## CsCl-type RuSi (Pm-3m)
RPBE results
density of electronic states g(E) within roughly 0.2 eV on either side of the Fermi level: 0.132 states/eV per atom

## PbGeS2Se2, sheet
LDA results
density of electronic states g(E) within roughly 0.2 eV on either side of the Fermi level: 0.258 states/eV per atom

## copper antimony ditelluride (R-3m, no. 166)
PBEsol+SOC results
density of electronic states g(E) within roughly 0.2 eV on either side of the Fermi level: 0.361 states/eV per atom
avg. Fermi velocity vF: 8.278 10⁵ m/s

## cubic perovskite neodymium aluminate
r2SCAN+rVV10 results
remark: not the ground state
density of electronic states g(E) within roughly 0.2 eV on either side of the Fermi level: 1.419 states/eV per atom
spin polarisation near the Fermi level: 100 %
largest local spin magnetic moment μ_spin: 2.711 Bohr magnetons

## Eu2OTe (R-3m, no. 166), +2.4% uniaxial deformation along [11-20]
PBE results
remark: doubtful
density of electronic states g(E) within roughly 0.2 eV on either side of the Fermi level: 0.562 states/eV per atom
spin polarisation near the Fermi level: 95.12 %

## Cu2TlSe2 (I4/mmm, no. 139), +3% uniaxial deformation along [100]
PBEsol results
density of electronic states g(E) within roughly 0.2 eV on either side of the Fermi level: 0.482 states/eV per atom
E_strained − E_unstrained: 2.979 meV/atom
uniaxial tensile stress (negative in compression): 1.691 GPa

## ordered Ge0.25Si0.75 (C2, no. 5)
r2SCAN results
remark: doubtful
density of electronic states g(E) within roughly 0.2 eV on either side of the Fermi level: 0.055 states/eV per atom

## Mo3FeN4 (P2/m, no. 10), -1.5% uniaxial deformation along [010]
RPBE results
density of electronic states g(E) within roughly 0.2 eV on either side of the Fermi level: 0.573 states/eV per atom
spin polarisation near the Fermi level: -4.01 %
largest local spin magnetic moment μ_spin: 2.819 Bohr magnetons